| compound | case | theory | remark | result |
|---|---|---|---|---|
| the reaction Ru(C2H5)Cp(CO)2* → Ru(C2H5)(CO)2* + (Cp)* on Ru(0001) precovered with 3.8 NH per nm² | 1.59 nm² cell | RPBE//rev-vdW-DF2 | DFT didn't follow the whole path; the reactant is unbound in this method, so this means little | reaction barrier measured from the adsorbed reactant 0.64 eV |
| the reaction Mo((CH3)3CN)2(N(CH3)2)2* → Mo((CH3)3CN)(N(CH3)2)2* + (CH3)3CN* on Mo(321) precovered with 1.8 (CH3)3CN per nm² | 1.67 nm² cell | RPBE//rev-vdW-DF2 | it may split as it lands; the reactant is unbound in this method, so this means little | reaction barrier measured from the adsorbed reactant 1.43 eV |
| reaction Rh(C2H4)2(Cp)* → Rh(C2H4)2* + (Cp)* on Rh(100) | - | r²SCAN+rVV10//rev-vdW-DF2 | the same calculation in rev-vdW-DF2 missed its lab check; an adsorbate's ring lies on the surface, and has nearly left its metal; the barrier may be too low, as DFT didn't follow the whole path | reaction barrier measured from the adsorbed reactant 0.25 eV |
| reaction Ir(hfac)(CO)2* → Ir(CO)2* + hfac* on Ir(111) precovered with 6.2 CH3 per nm² | 1.61 nm² cell, hfac: hexafluoroacetylacetonate | rev-vdW-DF2 | this method missed its lab check on clean surfaces' barriers; the barrier may be too high, as the path starts above the reactants' lowest state | reaction barrier measured from the adsorbed reactant 2.09 eV; transition-state energy relative to the gas-phase reactant 0.31 eV |